Al2CuAg [R3m] by r²SCAN => DOS within ~0.2 eV of EF 0.273 states/eV per atom